DFT results

Sr2AlNbO6 (space group Fm-3m), +1% biaxial strain in the (110) plane by GGA-PBEsol (remark: doubtful: two programs disagree under PBEsol) -> lowest zone-center optical phonon frequency (negative if imaginary) -53.11 cm⁻¹
SrNiGeZn₂ (space group Cmcm, no. 63) by GGA-PBEsol -> bulk elastic modulus 73 GPa
B₄PAs₂Sb (space group R3m, no. 160), +1% biaxial strain in the (11-20) plane, other dimensions held by GFN1-xTB (tight binding) -> strain-induced change in total energy 3.181 meV/atom, average in-plane stress (tensile positive) 3.641 GPa
ZrTa₂SiC₂ (space group P6₃mc, no. 186), on the lattice of ZrTa2AlC2 by r²SCAN -> average nearest-neighbor distance ⟨dNN⟩ 2.332 Å, Si-site bond length averaged over the 12 nearest neighbours 3.016 Å
Cs₂LaLuS₄ (space group P3̄m1, no. 164) by PET-MAD-S 1.6+D3(BJ) (machine-learned potential) -> volume 29.5 Å³/atom
Ag2Cu2TiSe4 (space group I-42m) by r²SCAN -> average electron effective mass 1.27 m_e
ordered MoS₀.₇₅Se₀.₂₅Te (space group P3m1, no. 156), -1.6% biaxial strain in the (0001) plane by rVV10 -> theoretical electronic band gap 0.00 eV
3R-tantalum disulfide, -3% uniaxial strain along [0001] by LDA -> theoretical electronic band gap 0.00 eV
Cd₂MgSTe₂ (space group Imm2, no. 44) by GGA-PBEsol (remark: without LO-TO splitting) -> highest Γ-point phonon frequency 310 cm⁻¹
wolframite-type magnesium tungstate (space group P2/c, no. 13) by vdW-DF-cx -> theoretical minimum direct band gap 3.349 eV; vs lab value: band gap = 4.06 eV (wolframite, direct, optical absorption)
hexagonal close-packed strontium by GGA-PBEsol -> DOS within ~0.2 eV of EF 1.486 states/eV per atom, average electron speed at the Fermi level 2.236 10⁵ m/s, modulus of rigidity (Hill average) 6.88 GPa, E_VRH 17.35 GPa, energy relative to fcc 1.99 meV/atom, Voigt-Reuss-Hill Poisson ratio ν_VRH 0.260; vs lab value: Sr (Fm-3m): shear modulus = 6.03 GPa; Sr (fcc, Fm-3m): Young's modulus = 16 GPa, Poisson's ratio = 0.28 (polycrystal, derived from measured elastic moduli)
Rb₂Cd₂F₄BrCl (space group I4mm, no. 107), at 0.5 GPa by HSE06 -> theoretical electronic band gap 4.67 eV
Cd₂HgZn₃S₆ (space group P3m1, no. 156), -1% biaxial strain in the (10-10) plane by HSEsol+SOC -> theoretical minimum direct band gap 1.759 eV
Ti₃Si (space group I4/mmm, no. 139) by BEEF-vdW -> theoretical electronic band gap 0.00 eV
Ti₅MoN₆ (space group P3̄m1, no. 164) by HISS -> volume 9.3 Å³/atom
Y₃ZnAlIn (space group I4/mmm, no. 139) by GGA-PBEsol -> polycrystalline longitudinal sound velocity 4.602 km s⁻¹, transverse acoustic velocity vT in polycrystalline form 2.613 km s⁻¹, Debye temperature (elastic) 302.5 K
K₄InI₃Br₂ (space group C2/m, no. 12), +3% uniaxial strain along [010], other dimensions held by DD-r2SCANH -> theoretical minimum direct band gap 4.752 eV
InGa3P2Sb2 (space group R3m) by vdW-DF2 -> ΔEf -0.16 eV/atom
YAgZnAl2 (space group I4mm) by r2SCAN+SOC -> DOS within ~0.2 eV of EF 0.367 states/eV per atom
pyrite-type magnesium peroxide by GGA-PBEsol (remark: without LO-TO splitting) -> highest Γ-point phonon frequency 906 cm⁻¹
Zr₂NbMoC₃ (space group R3m, no. 160), on the lattice of Ta2NbMoC3 by LDA -> DOS within ~0.2 eV of EF 0.437 states/eV per atom
CaMg2Te3 (space group P-3m1) by PBEsol on HSE06 bands + spin-orbit coupling -> isotropic average of the electron mobility at T = 300 K 136.9 cm2/V·s, electron mobility in the ab plane at 300 K 137.9 cm2/V·s, μn (∥ c, T = 300 K) 134.7 cm2/V·s, μp at 300 K (isotropic average) 45.21 cm2/V·s, hole mobility perpendicular to the c axis at 300 K 35.26 cm2/V·s, mobility of holes in the c direction at 300 K 65.10 cm2/V·s
Mg₂BiSbO₆ (space group R3̄, no. 148) by EV93 -> mean clamped-ion dielectric constant 4.201, directionally averaged long-wavelength refractive index 2.050, double refraction (ne − no) 0.201
In₂Al₃N₂Sb₃ (space group R3m, no. 160) by PET-OMat-S (machine-learned potential) (remark: without LO-TO splitting) -> highest Γ-point phonon frequency 660 cm⁻¹
Li₂PdH₄ (space group I4/mmm, no. 139) by SevenNet-l3i5 (machine-learned potential) -> lowest zone-center optical phonon frequency (negative if imaginary) -189.9 cm⁻¹
Li6Ag2B (space group Fm-3m) by optB86b-vdW -> ΔEf 0.18 eV/atom
ordered Hf₀.₅Zr₀.₅RuP (space group P4̄m2, no. 115) by WC -> DOS within ~0.2 eV of EF 1.170 states/eV per atom
ordered RhAsSe₀.₂₅S₀.₇₅ (space group Cm, no. 8) by r²SCAN -> highest Gamma-point phonon wavenumber of the calculated cell 358.8 cm⁻¹, formation energy referenced to the Pmn21 phases of RhAsS and RhAsSe 7.606 meV/atom
ordered Zr₀.₅Ti₀.₅Fe (space group P4/mmm, no. 123) by LDA -> DOS within ~0.2 eV of EF 0.531 states/eV per atom
Hg₃Zn₄Se₇ (space group I4̄m2, no. 119) by Stillinger-Weber (force field) -> volume 24.9 Å³/atom
ordered GaP₀.₅Sb₀.₅ (space group C2/m, no. 12) by HSE06 -> DOS within ~0.2 eV of EF 0.368 states/eV per atom, average electron speed at the Fermi level 10.00 10⁵ m/s
Zr₄PtCu (space group Cmmm, no. 65) by r²SCAN -> ΔEf -0.46 eV/atom